First-principles data

Task: estimate the detailed balance with unit sticking on RPBE//rev-vdW-DF2 result for AlH2Cp adsorbed on Al-terminated Al3Ti(110) (remark: the same calculation in rev-vdW-DF2 missed its lab check on binding energies).
Answer: log10 of the desorption rate constant in s⁻¹ (200 °C) 4.6, log10 of the desorption rate constant in s⁻¹ (300 °C) 6.9 and log10 of the desorption rate constant in s⁻¹ (400 °C) 8.5

Q: What does detailed balance with unit sticking on rev-vdW-DF2 give for AlCl on Al-terminated θ-CuAl2(001) (remark: this method missed its lab check on binding energies)?
A: The log10 of the desorption rate constant in s⁻¹ (200 °C) is -1.4, the log10 of the desorption rate constant in s⁻¹ (300 °C) is 1.6 and the log10 of the desorption rate constant in s⁻¹ (400 °C) is 3.7.

Task: estimate the detailed balance with unit sticking on r2SCAN+rVV10//rev-vdW-DF2 result for Al(CH3)2Cl adsorbate on Al3Ta(110), Al-terminated (remark: the same calculation in rev-vdW-DF2 missed its lab check on binding energies).
Answer: log10 of the desorption rate constant in s⁻¹ (200 °C) 0.7, log10 of the desorption rate constant in s⁻¹ (300 °C) 3.7 and log10 of the desorption rate constant in s⁻¹ (400 °C) 5.7

Task: estimate the detailed balance with unit sticking on r2SCAN+rVV10//rev-vdW-DF2 result for CH3CHCH2/Ru(10-15) (remark: the same calculation in rev-vdW-DF2 missed its lab check on binding energies).
Answer: log10 of the desorption rate constant in s⁻¹ (200 °C) -5.0, log10 of the desorption rate constant in s⁻¹ (300 °C) -1.2 and log10 of the desorption rate constant in s⁻¹ (400 °C) 1.4

Q: What does detailed balance with unit sticking on rev-vdW-DF2 give for SiH3N(C(CH3)(NCH3))(CH3) adsorbed on Cu(111) (remark: this method missed its lab check on binding energies; some starts fell apart, so it may be short-lived)?
A: The log10 of the desorption rate constant in s⁻¹ (200 °C) is 10.0, the log10 of the desorption rate constant in s⁻¹ (300 °C) is 11.6 and the log10 of the desorption rate constant in s⁻¹ (400 °C) is 12.8.

Task: estimate the detailed balance with unit sticking on RPBE//rev-vdW-DF2 result for atomic I adsorbed on Ni-terminated δ-Ni2Si(100) (axes b < a < c) (remark: the same calculation in rev-vdW-DF2 missed its lab check on binding energies).
Answer: log10 of the desorption rate constant in s⁻¹ (200 °C) -12.5, log10 of the desorption rate constant in s⁻¹ (300 °C) -7.8 and log10 of the desorption rate constant in s⁻¹ (400 °C) -4.6

Task: estimate the detailed balance with unit sticking on optB88-vdW//rev-vdW-DF2 result for MoF5 on Mo/N-terminated β-Mo2N(001) (remark: the same calculation in rev-vdW-DF2 missed its lab check on binding energies).
Answer: log10 of the desorption rate constant in s⁻¹ (200 °C) -38.6, log10 of the desorption rate constant in s⁻¹ (300 °C) -28.5 and log10 of the desorption rate constant in s⁻¹ (400 °C) -21.4

Task: estimate the detailed balance with unit sticking on r2SCAN+rVV10//rev-vdW-DF2 result for CH3I(ads) on hex. MoSi2(10-11) (Si-term.) (remark: the same calculation in rev-vdW-DF2 missed its lab check on binding energies).
Answer: log10 of the desorption rate constant in s⁻¹ (200 °C) 9.9, log10 of the desorption rate constant in s⁻¹ (300 °C) 10.7 and log10 of the desorption rate constant in s⁻¹ (400 °C) 11.2

Task: estimate the detailed balance with unit sticking on r2SCAN+rVV10//rev-vdW-DF2 result for SiI4 adsorbate on NiSi2(111), Si-terminated (remark: the same calculation in rev-vdW-DF2 missed its lab check on binding energies; an adsorbate has partly split).
Answer: log10 of the desorption rate constant in s⁻¹ (200 °C) 8.8, log10 of the desorption rate constant in s⁻¹ (300 °C) 10.0 and log10 of the desorption rate constant in s⁻¹ (400 °C) 10.8

Task: estimate the detailed balance with unit sticking on r2SCAN+rVV10//rev-vdW-DF2 result for c-C(CH2CH3)CH2CH2CH2CH/Co(0001) (remark: the same calculation in rev-vdW-DF2 missed its lab check on binding energies).
Answer: log10 of the desorption rate constant in s⁻¹ (200 °C) 4.0, log10 of the desorption rate constant in s⁻¹ (300 °C) 6.5 and log10 of the desorption rate constant in s⁻¹ (400 °C) 8.2

Task: estimate the detailed balance with unit sticking on r2SCAN+rVV10//rev-vdW-DF2 result for SiCl2F2 adsorbed on Si/Ti-terminated C54-TiSi2(131) (axes a < b < c) (remark: the same calculation in rev-vdW-DF2 missed its lab check on binding energies).
Answer: log10 of the desorption rate constant in s⁻¹ (200 °C) 8.8, log10 of the desorption rate constant in s⁻¹ (300 °C) 10.0 and log10 of the desorption rate constant in s⁻¹ (400 °C) 10.9

Q: What does detailed balance with unit sticking on rev-vdW-DF2 give for Ni(tmeda)Cl2 adsorbed on Ni/Si-terminated NiSi(111) (tmeda: tetramethylethylenediamine) (remark: this method missed its lab check on binding energies)?
A: The log10 of the desorption rate constant in s⁻¹ (200 °C) is -5.9, the log10 of the desorption rate constant in s⁻¹ (300 °C) is -1.9 and the log10 of the desorption rate constant in s⁻¹ (400 °C) is 0.8.

Q: What does detailed balance with unit sticking on optB88-vdW//rev-vdW-DF2 give for HMe-amd adsorbed on Co/Si-terminated CoSi(100) (HMe-amd: N,N'-dimethylacetamidine) (remark: the same calculation in rev-vdW-DF2 missed its lab check on binding energies)?
A: The log10 of the desorption rate constant in s⁻¹ (200 °C) is 0.0, the log10 of the desorption rate constant in s⁻¹ (300 °C) is 3.4 and the log10 of the desorption rate constant in s⁻¹ (400 °C) is 5.7.

Q: What does detailed balance with unit sticking on r2SCAN+rVV10//rev-vdW-DF2 give for SiH3CH3* on Si-terminated IrSi(011) (setting with b < a < c) (remark: the same calculation in rev-vdW-DF2 missed its lab check on binding energies)?
A: The log10 of the desorption rate constant in s⁻¹ (200 °C) is 10.4, the log10 of the desorption rate constant in s⁻¹ (300 °C) is 11.2 and the log10 of the desorption rate constant in s⁻¹ (400 °C) is 11.7.

Q: What does detailed balance with unit sticking on RPBE//rev-vdW-DF2 give for H2O/Mo(321) (remark: the same calculation in rev-vdW-DF2 missed its lab check on binding energies)?
A: The log10 of the desorption rate constant in s⁻¹ (200 °C) is 10.8, the log10 of the desorption rate constant in s⁻¹ (300 °C) is 11.5 and the log10 of the desorption rate constant in s⁻¹ (400 °C) is 12.0.

Q: What does detailed balance with unit sticking on r2SCAN+rVV10//rev-vdW-DF2 give for Si3H8 adsorbed on Si-terminated ZrSi2(021) (axes c < a < b) (remark: the same calculation in rev-vdW-DF2 missed its lab check on binding energies; a pose with a barely broken bond is lower; some starts fell apart, so it may be short-lived)?
A: The log10 of the desorption rate constant in s⁻¹ (200 °C) is 10.1, the log10 of the desorption rate constant in s⁻¹ (300 °C) is 11.4 and the log10 of the desorption rate constant in s⁻¹ (400 °C) is 12.3.

Task: estimate the detailed balance with unit sticking on rev-vdW-DF2 result for CF3CHO/Ir(111) (remark: this method missed its lab check on binding energies).
Answer: log10 of the desorption rate constant in s⁻¹ (200 °C) 7.0, log10 of the desorption rate constant in s⁻¹ (300 °C) 9.0 and log10 of the desorption rate constant in s⁻¹ (400 °C) 10.3

Task: estimate the detailed balance with unit sticking on r2SCAN+rVV10//rev-vdW-DF2 result for SiH3OC(CH3)(CHC(CH3)(O)) on the Si-terminated CoSi2(111) surface (remark: the same calculation in rev-vdW-DF2 missed its lab check on binding energies; a lower, chelated state may have been missed).
Answer: log10 of the desorption rate constant in s⁻¹ (200 °C) 4.2, log10 of the desorption rate constant in s⁻¹ (300 °C) 6.7 and log10 of the desorption rate constant in s⁻¹ (400 °C) 8.5

Q: What does detailed balance with unit sticking on rev-vdW-DF2 give for SiCl2 adsorbed on Sc/Si-terminated ScSi(010) (axes c < a < b) (remark: this method missed its lab check on binding energies)?
A: The log10 of the desorption rate constant in s⁻¹ (200 °C) is -17.0, the log10 of the desorption rate constant in s⁻¹ (300 °C) is -11.2 and the log10 of the desorption rate constant in s⁻¹ (400 °C) is -7.1.

Task: estimate the detailed balance with unit sticking on rev-vdW-DF2 result for MoOCl2 adsorbate on Mo5Si3(110), Si-terminated (remark: this method missed its lab check on binding energies).
Answer: log10 of the desorption rate constant in s⁻¹ (200 °C) -22.6, log10 of the desorption rate constant in s⁻¹ (300 °C) -15.2 and log10 of the desorption rate constant in s⁻¹ (400 °C) -10.1

Task: estimate the detailed balance with unit sticking on RPBE//rev-vdW-DF2 result for CoCp(CO)2 adsorbed on Al/Co-terminated CoAl(110) (remark: the same calculation in rev-vdW-DF2 missed its lab check on binding energies; the program warned about an electronic state).
Answer: log10 of the desorption rate constant in s⁻¹ (200 °C) 5.6, log10 of the desorption rate constant in s⁻¹ (300 °C) 7.8 and log10 of the desorption rate constant in s⁻¹ (400 °C) 9.3

Task: estimate the detailed balance with unit sticking on optB88-vdW//rev-vdW-DF2 result for CH3CH2NHCH3/Ni(111) (remark: the same calculation in rev-vdW-DF2 missed its lab check on binding energies).
Answer: log10 of the desorption rate constant in s⁻¹ (200 °C) 4.5, log10 of the desorption rate constant in s⁻¹ (300 °C) 6.7 and log10 of the desorption rate constant in s⁻¹ (400 °C) 8.2

Task: estimate the detailed balance with unit sticking on rev-vdW-DF2 result for N2H4/W(110) (remark: this method missed its lab check on binding energies).
Answer: log10 of the desorption rate constant in s⁻¹ (200 °C) -1.6, log10 of the desorption rate constant in s⁻¹ (300 °C) 1.6 and log10 of the desorption rate constant in s⁻¹ (400 °C) 3.9

Q: What does detailed balance with unit sticking on r2SCAN+rVV10//rev-vdW-DF2 give for Al(CH3CH(CH2)CH3)2(CH2CHCH2) adsorbed on Al/Rh-terminated RhAl(110) (remark: the same calculation in rev-vdW-DF2 missed its lab check on binding energies; a bond is so stretched that an adsorbate may be little more than its pieces)?
A: The log10 of the desorption rate constant in s⁻¹ (200 °C) is -11.9, the log10 of the desorption rate constant in s⁻¹ (300 °C) is -6.5 and the log10 of the desorption rate constant in s⁻¹ (400 °C) is -2.8.